| formula | case | theory | remark | ν̃_harm [cm⁻¹] | harmonic wavenumber with deuterium substituted for hydrogen [cm⁻¹] |
|---|---|---|---|---|---|
| amorphous SiO2 with a surface OH density of 4.1 nm⁻² | band of the symmetric N-C stretch of CH3 bonded to N (mixed with the rock of CH3 bonded to N; Si-N stretch of N bonded to two C and Si; the higher in wavenumber of 2 such; one mode per cell) at the reacting site after the step O-H* + SiMe2(NMe2)2 → O-SiMe(NMe2)2* + CH4, in-plane cell area of 1.5 nm² | r2SCAN+rVV10 | such values missed their lab check in r2SCAN+rVV10; one small patch, and a learned potential made the glass; the product may have lower forms | 1025 | 861 |